DFT results

gas-phase protolysis TiCpCl3 + HCl → TiCl4 + CpH
functional: PBE0-D3(BJ)//ωB97X-D3(BJ)
remark: the same calculation in ωB97M-V missed its lab check on activation energies
singlet TS enthalpy relative to isolated reactants (T = 298 K): 128.3 kJ mol⁻¹

reaction Sc(Me-amd)3* → Sc(CH3NC(CH3)NCH2)(Me-amd)2* + H* on Al/Sc-terminated Al3Sc(111) precovered with 6.9 CH3 per nm², 2.03 nm² cell, Me-amd: N,N'-dimethylacetamidinate
functional: harmonic transition-state theory on RPBE//rev-vdW-DF2
remark: may be too fast, as any rise to the separated fragments isn't counted; the reactant is unbound in this method, so this means little
log10(k_f/s⁻¹) at 200 °C: -4.2
log10(k_f/s⁻¹) at 300 °C: -1.2
log10(k_f/s⁻¹) at 400 °C: 0.9

HfO2 (Pca21), Mg on Hf's site, charge -1, spin 1/2, about C1 symmetry, nucleus: O with 3 Hf at 2.05 to 2.15 Å, 2.76 Å from the atom with the most spin
functional: r²SCAN on HSE06 geometries
remark: this charge is never the stable one; the electron may be partly the host's own; in a test radical the isotropic part was over 25% off the all-electron value
a_iso(¹⁷O): -6.06 MHz
electron–nuclear dipolar coupling constant T for ¹⁷O (A∥ = A_iso + 2T): -4.81 MHz

MoS2, recoiling S atom, 2H polytype, bonded to 3 Mo, 150-atom cell at 0 K, at r2SCAN+rVV10's lattice, kicked along [-0.11 -0.89 1 -0.55], 104° from pointing at a bonded neighbour, on a line that passes 1.1 Å from the S atom 4.7 Å ahead, one trajectory after a recoil of 14.3 eV
functional: r²SCAN molecular dynamics
final number of molybdenum vacancies (V_Mo): 0.00
final number of sulfur vacancies (V_S): 1
final count of defect atoms (interstitials + shifted atoms + antisites): 2
number of replacement atoms (excluding antisites): 0.00
distance between the initial and final positions of the primary knock-on atom (PKA): 5.1 Å

β-Si3N4(0001) with 6.0 NH2 and 6.0 NH per nm², band of the bend of NH bonded to two Si (the higher in wavenumber of 2 such; 2 modes per cell) at the reacting site before the step N-H* + MoCl5 → N-MoCl4* + HCl, 1.5 nm² cell
functional: DFT-PBEsol
remark: not checked against measurements
infrared intensity per cell for polarization perpendicular to the surface: 21 km/mol

amorphous 5:1:6 indium-gallium-zinc oxide, In atom (bonded to 5 O; 3.62 Å from the defect) at an O vacancy holding one H (charge +1; as H on metal; the missing O was bonded to 2 In and 1 Ga; nearest metals Ga at 1.8 Å, In at 2.5 Å, In at 2.5 Å, Zn at 3.2 Å and In at 3.6 Å)
functional: DFT-r2SCAN
remark: such values missed their lab check, which had only other elements; a learned potential made the glass
¹¹⁵In quadrupolar coupling constant C_Q: 359 MHz
asymmetry η_Q of the quadrupole coupling tensor: 0.78

4H-SiC (P63mc), C on Si's site next to C on Si's site, 4H polytype, charge +1, spin 1/2, on the quasi-cubic site of Si and the quasi-cubic site of Si, about C1 symmetry, nucleus: C with 4 Si at 1.87 to 1.90 Å, 2.92 Å from the atom with the most spin
functional: r²SCAN on HSE06 geometries
remark: in a test radical the isotropic part was over 25% off the all-electron value
isotropic HFCC for ¹³C: 17.9 MHz
dipolar ¹³C hyperfine coupling constant T (A∥ = a_iso + 2T): 4.90 MHz

hydroxylated α-cristobalite SiO₂(101) (single silanols, 4.9 OH/nm²), band of the O-C stretch of CH3 bonded to O (mixed with the bend of CH bonded to two C and Hf; 2 modes per cell) at the reacting site after the step O-H* + Hf(MeCp)2Me(OMe) → O-Hf(MeCp)2(OMe)* + CH4, 1.6 nm² cell
functional: rev-vdW-DF2
remark: such values missed their lab check in r2SCAN+rVV10; the product may have lower forms
intensity-weighted average harmonic wavenumber: 1037 cm-1

F-terminated m-ZrO₂(1̄11) (18.0 F nm⁻²), reaction Zr(CH3)2* + F* + CH4(g) → Zr(CH3)3* + HF(g) at a top Zr atom (originally bonded to 6 F; already out on the surface, 6.4 Å from its lattice site), in a rebuilt form of the surface, 1.33 nm² cell
functional: HSE06-D3(BJ)//r²SCAN+rVV10
remark: not checked against measurements; includes a rearrangement of the surface; the last uptake includes an O atom's return to its site; the surface has many rebuilt forms, and lower ones may exist; the surface is metastable, as it has a lower form
energy of reaction for ligand uptake: 2.27 eV

C (No. 227), Ge-O pair (Ge_{C}–O_{C}), charge +1, spin 1/2, about Cs symmetry, nucleus: O with 2 C at 1.47 Å and 1 Ge at 1.77 Å, part of the defect, 2.09 Å from the atom with the most spin
functional: r²SCAN on HSE06 geometries
¹⁷O nuclear quadrupole coupling e²Qq/h: 10.1 MHz
net unpaired spin inside the atomic Voronoi polyhedron: 0.085 electrons

amorphous Ga-Zn oxide (Ga:Zn = 1:5), interstitial H (charge 0; as H on metal; nearest metals Zn at 1.7 Å, Zn at 1.7 Å, Zn at 2.4 Å, Ga at 3.0 Å and Ga at 3.3 Å)
functional: DFT-HSE06
remark: not checked against measurements; a learned potential made the glass
energy gained per defect on disproportionation into the two neighbouring charge states, positive if this form is never stable, hydride only at -1: 2.37 eV

the reaction SiH3Cl* → SiH3* + Cl* on Ru/Si-terminated CsCl-type RuSi(110) precovered with 16.5 Ru per nm², 0.97 nm² cell
functional: harmonic transition-state theory on rev-vdW-DF2
remark: this method missed its lab check on clean surfaces' barriers; the surface itself rearranges; the program warned about an electronic state; only an estimate, as no saddle converged; may be too fast, as any rise to the separated fragments isn't counted; a reactant or product has no intact minimum
log10(k_rev/s⁻¹) at 300 °C, per site at unit coverages: -14.1

the reaction Ir(cod)(Cp)* + H* → Ir(cod)* + CpH* on Ir(100), cod: 1,5-cyclooctadiene
functional: optB88-vdW//rev-vdW-DF2
remark: this method puts whole depositions too far uphill
energy of reaction with all species adsorbed separately: -3.31 eV

Hf(NH)Cl₂(ads) → HfCl₂(ads) + NH(ads) on mixed-terminated (Hf/N) HfN(100)
functional: r²SCAN+rVV10//rev-vdW-DF2
remark: the same calculation in rev-vdW-DF2 missed its lab check
transition-state energy relative to the adsorbed reactant: 2.16 eV

SiH₂Cl₂ adsorbed on GaAs(110) with one OH on each top Ga and one H on each top As, coverage 0.74 per nm², intact
functional: r²SCAN+rVV10
remark: the surface is metastable, as it has a lower form; at best metastable, as a reacted form is lower in r2SCAN+rVV10
net Bader charge of the adsorbate: 0.00 e
VL shift upon adsorption: 0.60 eV

zincblende Si₀.₅Ge₀.₅ (No. 216), B-Sb pair (B_{Si}–Sb_{Si}), an ordered alloy, charge 0, atom: Sb with 4 Ge at 2.61 to 2.64 Å, part of the defect
functional: HSE06 ΔSCF on r²SCAN geometries
remark: such values missed their lab check, which had only other elements; one k-point can split like atoms by about 0.3 eV
Sb 3d BE shift referenced to the antimony-on-silicon defect with charge +1: -0.33 eV

antipolar Pbca phase of Hf₀.₅Zr₀.₅O₂ with Sr and W substituted on 3.12% and 3.12% of the cation sites, respectively, stress-free, one quasi-random Hf15Zr15SrWO64 cell
functional: DFT (LDA)
remark: not checked against measurements
computed band gap (counting any defect levels): 2.41 eV

amorphous In-Zn oxide (In:Zn = 1:5), Zn atom (with a share of the trapped electrons; neighbours O at 2.01, 2.07 and 2.09 Å; nearest metal Zn at 2.61 Å; 1.6 Å from the defect) at an O vacancy (charge 0; the missing O was bonded to 4 Zn; nearest metals Zn at 1.6 Å, Zn at 1.7 Å, Zn at 1.8 Å, Zn at 2.0 Å and Zn at 3.4 Å)
functional: HSE06 on r²SCAN geometries
remark: such values missed their lab check; a learned potential made the glass
⁶⁷Zn quadrupole coupling constant (C_Q): -12.7 MHz
asymmetry η_Q of the quadrupole coupling tensor: 0.21

MnP-type NiSi(010) / N-terminated rock-salt TaN(111) (7 atomic planes) / MnP-type NiSi(010) junction, listed from the bottom up, matched at 3:10:3 surface cells, strained by up to 2.3%, each crystal's close-packed rows turned from the last one's by 7° then 7°
functional: RPBE
remark: the same calculation in r2SCAN missed its lab check; an idealized interface; a layer is distorted or partly rebuilt; counted to the lower form of the bare face
lower-interface work of adhesion, NiSi/TaN: 0.88 J/m^2

amorphous 3:1:1 indium-gallium-zinc oxide, O atom (bonded to 4 In; 2.84 Å from the defect) at an O vacancy with one H 2.8 Å away (charge -1; as H on metal; the missing O was bonded to 3 In; the metals nearest to the vacant site are In at 1.6 Å, In at 1.8 Å, In at 2.3 Å, In at 3.2 Å and Ga at 3.6 Å)
functional: LAK on r²SCAN geometries
remark: such values missed their lab check; a learned potential made the glass; it may ionize in a larger cell; metals trap two of the electrons, and in HSE06 such forms are almost never as stable as charge +1
¹⁷O C_Q: 2.03 MHz

amorphous Al2O3 with 7.2 OH per nm², N atom (bonded to 2 C and Zr; accepting an H bond from O) of intact adsorbed ZrCp(NMe2)3, coverage 0.45 per nm²
functional: r²SCAN on r²SCAN+rVV10 geometries
remark: one small patch, and a learned potential made the glass; the surface is metastable, as it has a lower form; at best metastable, as a reacted form is lower; a bond of the surface opens
N Bader charge (ground state): -1.29 e
final-state Bader charge of N, including the core-hole charge: -1.22 e
extra electrons in the adsorbate's Bader volumes with the core hole relative to the ground state (overestimate of charge transfer): 0.10

NH₃-promoted Si–N hydrolysis of the silicon nitride model cluster Si(NHSiH₃)F₂-NHSiH₃ in water, 3 further explicit waters, etchant at 1 mol/L, an alternative to the lowest path found, associative path
functional: ωB97M-V/C-PCM//B3LYP-D4
remark: this method missed its lab check; ωB97M-V's Si-N barriers are far below those from measured etch rates
ΔG‡ at 25 °C (maximum rise in G from the reactants or any prior minimum): 42.4 kJ mol⁻¹

tetragonal (P42/nmc) Hf₀.₅Zr₀.₅O₂ co-doped with 12.5 at.% Y and 6.25 at.% Mo (cation basis), stress-free, one quasi-random Hf13Zr13Y4Mo2O64 cell
functional: r²SCAN+rVV10
remark: not checked against measurements; the tetragonal cell is distorted, and is tetragonal only on average
smallest of the three pseudocubic lattice parameters: 5.097 Å
intermediate pseudocubic lattice parameter: 5.116 Å
pseudocubic long-axis length: 5.210 Å

zincite (ZnO), Pd dopant on a Zn site (Pd_{Zn}), charge +1, 3 unpaired electrons, no free-carrier scattering, 1e20 defects/cm³
functional: HSE06 (partly with r²SCAN force constants) + T-matrix and Boltzmann transport
remark: the same calculation in r2SCAN missed its lab check on dopants that give free carriers; leaves out scattering by the defect's spin or reorientation
mean rate of pure mass-difference scattering of phonons by defects at 1.5 THz: 0.43 ns⁻¹
mean rate of pure mass-difference scattering of phonons by defects at 2 THz: 2.0 ns⁻¹
mean rate of pure mass-difference scattering of phonons by defects at 3 THz: 21 ns⁻¹
mean rate of pure mass-difference scattering of phonons by defects at 4 THz: 15 ns⁻¹

surface reaction SiH₂Cl₂* → SiHCl₂* + H* over PtSi(011), Si-terminated, axes b < a < c, with a preadsorbed Pt density of 17.7 per nm², 1.58 nm² cell
functional: optB88-vdW//rev-vdW-DF2
remark: the same calculation in rev-vdW-DF2 missed its lab check on clean surfaces' barriers
transition-state energy referenced to the vapour-phase reactant: -0.66 eV

the reaction N2H4* → 2 NH2* on Ru(10-15) precovered with 1.8 PhEt per nm², 1.69 nm² cell, PhEt: ethylbenzene
functional: harmonic transition-state theory on rev-vdW-DF2
remark: this method missed its lab check on clean surfaces' barriers; any barrier to entering the layer is left out
log10 of the reactive uptake coefficient at 300 °C, excluding site blocking by the layer: 0.0

amorphous-phase InGaZnO₄, reaction In-O + HCl → In-Cl + H-O of one molecule with one In-O bond, mean over 3 typical bonds
functional: r²SCAN+rVV10
remark: this method missed its lab check on reaction energies; a learned potential made the glass; the search is unsure in glasses with a metal; at some sites the attacked bond doesn't fully break
Δ_rE relative to the infinitely separated molecule and glass, negative if exoergic: 0.82 eV

TS1 for Ta–O bond cleavage in TaO(OH)₂-OTaO(OH)₂ (Ta₂O₅ cluster model) by aqueous HF₂⁻, 1 further explicit water, etchant at 1 mol/L, a path on which the metal first binds the new group; at this point: Ta-F forms
functional: B3LYP-D4/C-PCM
length of the Ta–O bond to the leaving group: 1.897 Å
absolute value of the imaginary frequency: 72 cm-1
length of the forming Ta–F bond: 3.283 Å
angle between the forming bond and the leaving-group bond: 72 deg

a-InGaO (In:Ga = 1:2), O atom (bonded to 1 In and 2 Ga at 1.85 to 2.13 Å), defect-free, quenched sample 6
functional: r²SCAN with semicore states
remark: such values missed their lab check; a learned potential made the glass
¹⁷O C_Q: 4.85 MHz

N_O point defect close to the interface of amorphous SiO₂ on amorphous InGaZnO₄, 0.3 Å into the amorphous SiO2 from interface 1, at a site bonded to 1 In + 1 Si + 1 Zn
functional: TASK
remark: one site in one model; includes a wider rearrangement of the stack; not converged with the cell's size; the same calculation in HSE06 missed its lab check
effective electron correlation energy, U_eff, of the defect in charge state +2: -0.64 eV
effective electron correlation energy, U_eff, of the defect in charge state +1: -0.14 eV
effective electron correlation energy, U_eff, of the defect in charge state 0: 0.78 eV

the reaction Hf(MeCp)2* → Hf(MeCp)* + (MeCp)* on Si-terminated HfSi(210) (axes b < c < a)
functional: rev-vdW-DF2
remark: this method missed its lab check
transition-state energy relative to the adsorbed reactant: 0.79 eV

diamond cubic Si (No. 227), Te-Te pair (Te_{Si}–Te_{Si}), in its lowest form at each charge
functional: DFT-HSE06
remark: a charge isn't stable at this strain
E_f(ε) − E_f(0) for charge state q = 0, biaxial strain ε = +2% in the (001) plane, most favorable orientation: -487 meV